First-principles data

r2SCAN meta-GGA run on Co3Zn2Ge2 in R-3m finished: G = 71.5 GPa, E = 185 GPa, Poisson's ratio ν = 0.30, D_calc = 8.50 g cm⁻³, K = 149 GPa, A^U = 0.24
r2SCAN meta-GGA run on Sc2NiGe3 in Cm finished: DOS(E_F) = 0.60 per eV per atom